DFT results

compound	symmetry	system	method	remark	result
Fe on Pt's site in free-standing monolayer 1T-PtSe2	-	-	HSE	such sites, shapes and spins missed their lab check	net spin polarization N_↑ − N_↓ in the +1 charge state 3 μ_B; d(Fe–Se) to the nearest neighbour at q = +1 2.48 Å; Bader charge on Fe (q = +1) 1.03 e; d(Fe–Se) to the nearest neighbour at q = 0 2.48 Å; Bader charge on Fe (q = 0) 0.93 e; net spin polarization N_↑ − N_↓ in the -1 charge state 5 μ_B
clean TiN(100)	-	reaction Ru(EtCp)2 → C14H17Ru* + H* (by C-H scission, on the surface's metal atoms; Ru(EtCp)2 = bis(ethylcyclopentadienyl)ruthenium) at a full inhibitor layer of hexanethiol (bound by HexSH → C6H13S* + ½ H2; 5.6 per nm²), 1.78 nm² cell	r2SCAN+rVV10	not checked against measurements; from a constrained structure, not a true saddle	transition-state level, with the zero of energy at the separated reactants 6.55 eV; transition-state energy difference between the inhibited and uninhibited surfaces (inhibited − uninhibited, each at its best site) 6.22 eV
amorphous indium zinc oxide with an atomic In:Zn ratio of 2:1	-	O atom (bonded to 2 In and 2 Zn; 2.80 Å from the defect) at an O vacancy holding one H (charge +1; as H on metal; the missing O was bonded to 2 In and 2 Zn; nearest metals In at 2.1 Å, Zn at 2.2 Å, Zn at 2.6 Å, In at 2.6 Å and Zn at 3.3 Å)	r²SCAN	not checked against measurements; a learned potential made the glass; without the cell's charged background, about 0.2 eV higher per unit of positive charge; with the core hole its sign may differ	initial-state oxygen 1s core-electron binding energy minus its mean value in the film without defects -0.03 eV; ΔE_B(O 1s, initial state) with respect to the same site in the defect-free cell 0.32 eV
In single atom on suspended monolayer h-BN with a single V_N defect	-	at the transition state for passing through	r2SCAN+rVV10	-	h above the central plane of the sheet -0.26 Å; atoms-in-molecules (AIM) charge on In 0.92 e; Hirshfeld magnetic moment of In 0.00 μ_B; total magnetic moment 0 μ_B; d_min(In–N) 2.04 Å; d_min(In–B) 2.13 Å
freestanding (011)-oriented antipolar Pbca ZrO2 thin film with a thickness of 3 cation layers	-	indexed on a 10.1 × 5.3 × 5.1 Å cell, bare	r2SCAN+rVV10	not checked against measurements; the film left that phase as it relaxed, and what it became depends on the search	ECoN in cation layer 1 from the surface (mean of both sides) 4.8; ECoN in cation layer 2 from the surface (mean of both sides) 4.9
low quartz (SiO2)	-	carbon interstitial (C_i), charge 0, atom: O with 1 C at 1.24 Å, part of the defect	r2SCAN ΔSCF	such values missed their lab check	E_B(O 1s) − E_B(O 1s, perfect crystal) -0.47 eV; initial-state component of the oxygen 1s XPS chemical shift, referenced to the defect-free host 0.26 eV; core-hole screening component of the oxygen 1s XPS chemical shift vs. the defect-free crystal -0.73 eV
gaseous AlHMe	-	name: hydrido(methyl)aluminium	ωB97X-D3(BJ)	-	Hirshfeld charge of the aluminum atom 0.35 e; charge from Hirshfeld population analysis on the lone H bound to the central Al -0.17 e; Hirshfeld fragment charge of the CH3 ligand -0.18 e; integrated spin density on the Al atom (Hirshfeld partitioning) 0.80; unpaired spin population on the terminal H of the central Al from Hirshfeld analysis 0.09; integrated Hirshfeld spin density on the methyl group 0.11
wurtzite GaN doped with 16.7% Sc on the cation sites	-	(0001) film at +1% biaxial strain, one quasi-random Ga40Sc8N48 cell	LDA	not checked against measurements	piezoelectrically stiffened longitudinal sound velocity along the c axis 7.38 km/s
reaction Ru(dmbd)* → Ru* + dmbd* on Ru(10-11)	-	dmbd: 2,3-dimethylbutadiene	RPBE//rev-vdW-DF2	an earlier saddle may be higher	activation energy (E_a) relative to the adsorbed reactant state 0.60 eV
InN	P63mc	Sc on In's site at the I1 stacking fault on (0001), charge 0	PBEsol on r2SCAN geometries	not checked against measurements	ΔE_seg (site adjacent to the fault plane, nearest position, negative = segregation favored) 0.020 eV; segregation energy at the lowest-energy site near the fault (negative = bound) 0.001 eV
bare Cu(111) surface	-	reaction [C4H9S]* + RuCp2 → C5H5* + [C4H9S]Ru(C5H5) (RuCp2 = bis(cyclopentadienyl)ruthenium) at a full inhibitor layer of butanethiol (bound by BuSH → C4H9S* + ½ H2; 6.1 per nm²), 1.48 nm² cell	r2SCAN+rVV10	not checked against measurements; a surface atom is drawn up, over an unknown barrier; an inhibitor lifts off the surface, over an unknown barrier; from a constrained structure, not a true saddle; its electronic state is in doubt	transition-state level, with the zero of energy at the separated reactants 5.10 eV; activation energy E_a referenced to the adsorbed state 5.48 eV
transition state of the gas-phase reaction HfCpCl3 + cyclo[NHSiH2NHSiH2] → Hf(NHSiH2NHSiH2(cyclo[CHCHCHCHCH]))Cl3	-	singlet path; second reactant: a molecular model of a silazane ring of two Si; surface modeled: silicon nitride	ωB97X-D3(BJ)	another of the model's groups binds in the highest saddle, which may lie too low	MBO of the extra C–Si bond between the two reactants 0.31; sum of Hirshfeld charges on the atoms of the first reactant -0.09 e
acac adlayer on Al/Rh-terminated RhAl(110)	-	1.01 nm² cell, acac: acetylacetonate	rev-vdW-DF2	-	Φ at 1.0 adsorbates per nm² 3.92 eV; average Bader charge per adsorbate at a coverage of 1.0 nm⁻² -0.97 e; Φ at 2.0 adsorbates per nm² 3.48 eV; average Bader charge per adsorbate at a coverage of 2.0 nm⁻² -1.07 e; Φ at 3.0 adsorbates per nm² 2.93 eV; average Bader charge per adsorbate at a coverage of 3.0 nm⁻² -1.03 e
a regular Si-Si bond near the interface of SiO2 on Si(001) under 1.5% biaxial tension	-	1.6 Å into the Si from interface 1, at a site bonded to 1 O + 3 Si, Fermi level at the VBM of Si	HSE	one site in one model; not checked against measurements	formation energy from the neutral site as built, charge 0 0.00 eV
InGaZnO4 in a low-density amorphous state at 5.53 g/cm³	-	Zn atom (bonded to 4 O; 2.48 Å from the defect) at interstitial H (charge -1; as a hydroxyl; nearest metals Ga at 2.4 Å, Zn at 2.5 Å, Zn at 2.5 Å, Zn at 2.9 Å and Ga at 3.1 Å)	HSE06 on r2SCAN geometries	such values missed their lab check; a learned potential made the glass; it may ionize in a larger cell; metals trap two of the electrons, and in HSE06 such forms are almost never as stable as charge +1; includes a lasting rearrangement of the glass	⁶⁷Zn quadrupolar coupling constant C_Q -24.2 MHz
freestanding corundum-type Ga2O3 (α phase, R-3c) nanosheet with (11-20) faces and a thickness of 6 cation layers	-	indexed on a 5.0 × 5.0 × 13.4 Å cell, with 2 H2O taken up on each face per 39 Å² cell	r2SCAN+rVV10	the same calculation in HSE06 missed its lab check; sensitive to the arrangement of H; the k-mesh can miss a band edge	mean bulk-based ionization potential (IP) of the top and bottom surfaces 6.58 eV
pristine Mo(110)	-	F atom (bonded to Hf, and to Mo of the surface; one of 3 alike) of intact adsorbed HfF4, coverage 0.89 per nm²	r2SCAN+rVV10	-	length of the F–Hf bond 2.04 Å; bond length between adsorbate F and surface Mo 2.19 Å; vertical offset Δz from the highest non-H atom of the pre-adsorption surface 2.3 Å
gaseous SiMeF3	-	name: trifluoro(methyl)silane	B2GP-PLYP-D3(BJ)//ωB97X-D3(BJ)	not checked against measurements	ionization energy without geometry relaxation 13.14 eV; adiabatic IE 11.65 eV
the Σ67 (776)[1-10] symmetric tilt grain boundary in bcc Ta	-	-	RPBE	not checked against measurements; may depend on the cell's size	interfacial work of separation 3.79 J m⁻²
amorphous HfO2 with 6.7 OH per nm²	-	reaction O-H* + HfCp(NMe2)3 → O-Hf(C5H5)(NMe2)2* + HNMe2 (HfCp(NMe2)3 = (cyclopentadienyl)tris(dimethylamido)hafnium) at a full inhibitor layer of (dimethylamino)trimethylsilane (bound by SiMe3(NMe2) + H* → SiC3H9* + C2H7N; 2.5 per nm²), 1.19 nm² cell	optB88-vdW//r2SCAN+rVV10	not checked against measurements; a surface atom is drawn up, over an unknown barrier; an unconfirmed saddle; one patch of a glass that a learned potential made	transition-state level, with the zero of energy at the separated reactants 0.91 eV; activation energy E_a referenced to the adsorbed state 2.06 eV; transition-state energy difference between the inhibited and uninhibited surfaces (inhibited − uninhibited, each at its best site) 2.65 eV
gaseous RhCl(OH)⁺	-	cation of: chloro(hydroxo)rhodium	ωB97M-V//ωB97X-D3(BJ)	-	GS spin multiplicity 3
HfCl4/GaN(10-10)-(OH,H) with one OH on every top Ga and one H on every top N	-	coverage 1.01 per nm², intact	RPBE-D3//r2SCAN+rVV10	not checked against measurements	E_ads (negative for stable adsorption) -2.03 eV
alpha-Al2O3	R-3c	Ge on Al's site next to interstitial H, in its lowest form at each charge	r²SCAN	not checked against measurements	lowest eigenvalue of the elastic dipole tensor in charge state 0 (positive for lattice expansion) 0.7 eV; intermediate eigenvalue of the elastic dipole tensor in charge state 0 (positive for lattice expansion) 15.5 eV; highest principal component of the elastic dipole tensor, P_max (charge state 0, positive for expansion of the host) 15.5 eV
aqueous half-reaction [Ir(OH)4(H2O)2] + H⁺ + e⁻ ⇌ [Ir(OH)3(H2O)3]	-	-	ωB97M-V/SMD//B3LYP-D4 with no outer waters	this method missed its lab check; the method's mean absolute error on like measurements is 0.49 V	standard reduction potential vs. SHE 0.77 V
gaseous Rh(C2H5)ClI(CO)2	-	-	ωB97X-D3(BJ)	-	dipole moment 1.96 D
amorphous In-Ga-Zn oxide (In:Ga:Zn = 3:2:1)	-	O atom (bonded to 2 In and 1 Ga at 1.85 to 2.12 Å), defect-free, quenched sample 1	LAK on r2SCAN geometries	such values missed their lab check; a learned potential made the glass	¹⁷O NMR quadrupolar coupling parameter C_Q 4.85 MHz
the first intermediate in the aqueous cleavage of the Si-Ge bond of Si(GeH3)(OH)2-GeH3 (a cluster model of SiGe) by OH⁻ with N(CH3)4⁺	-	3 further explicit waters, etchant at 1 mol/L, its parts already together, associative path; at this point: adduct	B3LYP-D4/C-PCM	-	Si-Ge bond distance (bond to the leaving group) 2.606 Å
CaF2	Fm-3m, #225	phosphorus on the calcium site (P_Ca)	r²SCAN	this charge state isn't settled	local magnetic moment on the P atom in charge state 0, within its PAW sphere 0.45 μ_B; local magnetic moment on the P atom in charge state -2, within its PAW sphere 0.37 μ_B; local magnetic moment on the P atom in charge state -4, within its PAW sphere 0.38 μ_B
Si0.5Ge0.5(100)-(2×1) slab with one H adsorbed on each atom of the surface dimers	-	reaction SiH3Me → SiH2Me* + H* (opening one of the surface's Si-Ge bonds; SiH3Me = methylsilane), 1.22 nm² cell	rev-vdW-DF2//r2SCAN+rVV10	not checked against measurements; one random arrangement of the alloy	adsorbed-product state energy with respect to the isolated reactants -0.27 eV
the gas-phase dissociative electron attachment e⁻ + GaMe2(NMe2) → GaMe2 + NMe2⁻	-	-	ωB97M-V//ωB97X-D3(BJ)	not checked against measurements	thermodynamic energy threshold E_thr at 0 K 2.93 eV
CH3N(CH2)CHCHNCH3* → CH3N(CH)CHCHNCH3* + H* on Co/Si-terminated CoSi(100)	-	-	harmonic transition-state theory on RPBE//rev-vdW-DF2	-	log10 k_fwd (s⁻¹) at 200 °C 10.3; log10 k_fwd (s⁻¹) at 300 °C 11.0; log10 k_fwd (s⁻¹) at 400 °C 11.4; log₁₀(k_−1/s⁻¹), reverse step, per site with θ = 1 for each reacting adsorbate, T = 300 °C 8.7
4H-SiC	-	phosphorus-carbon pair (P_C–C_i), 4H polytype, charge +1, on the C site with 4 Si at 1.89 Å, atom: Si with 3 C at 1.85 to 1.87 Å and 1 P at 2.28 Å, 2.3 Å from the defect	HSE06 ΔSCF on r2SCAN geometries	such values missed their lab check; the frozen core may make Si's shifts 10 to 20% too large	Si 2p BE shift referenced to the same crystallographic site in the pristine host 0.63 eV; Si 2p core-level binding energy shift relative to the average over Si sites in the perfect crystal 0.62 eV